compound & space group & case & method & mean distance to the nearest neighbour [Å] & distance between the film's outermost nuclei [Å] & shortest distance between two atoms [Å] \\
\hline
tetragonal Pt$_{8}$Sn(100) slab & #139 & 8.4 Å film & r2SCAN meta-GGA & 2.692 & 6.885 & 2.667 \\